Computed values

TASK on r2SCAN geometries predicts that InAs (F-43m) with Si on 1.56% of the As sites (2.8×10²⁰ cm⁻³) (periodic array of neutral dopants, at the undoped r2SCAN+rVV10 lattice, no spin-orbit coupling) (remark: not checked against measurements) has a VBM energy of the doped crystal relative to the pristine VBM, after alignment at the host cores of 0.065 eV, a retained spectral weight at the valence band maximum (VBM) of 94 %, a projection of the VBM state onto Si of 3.0 %, a host-core-aligned shift of the conduction band minimum (CBM) with doping of 0.052 eV, a remaining spectral weight at the bottom of the conduction band of 99 % and a Si share of the CB edge of 0.6 %. LAK on r2SCAN+rVV10 geometries predicts that Ta-doped 2H-MoS2 (P63/mmc) with 4.17% of Mo sites substituted (7.7×10²⁰ cm⁻³) (bulk layered crystal, periodic array of neutral dopants, at the undoped r2SCAN+rVV10 lattice, no spin-orbit coupling) (remark: not checked against measurements) has a VBM energy of the doped crystal relative to the pristine VBM, after alignment at the host cores of 0.078 eV, a retained spectral weight at the valence band maximum (VBM) of 96 %, a projection of the VBM state onto Ta of 2.2 %, a host-core-aligned shift of the conduction band minimum (CBM) with doping of 0.034 eV, a remaining spectral weight at the bottom of the conduction band of 96 % and a Ta share of the CB edge of 0.3 %.